Calculated properties

According to DD-PBE0 on HSE06 geometries, the (F_i + B_C) complex in 4H-silicon carbide (4H polytype, charge -1, spin 1/2, on the quasi-cubic site of C, about Cs symmetry, nucleus: C with 4 Si at 1.87 to 1.89 Å, 3.02 Å from the atom with the most spin, mean of 2 alike) (remark: this charge is never the stable one) has a ¹³C Fermi contact term a of 11.1 MHz, a b(¹³C) (where A∥ = a + 2b) of 3.48 MHz and a spin-up minus spin-down electron count in the atom's Voronoi cell of 0.031 electrons.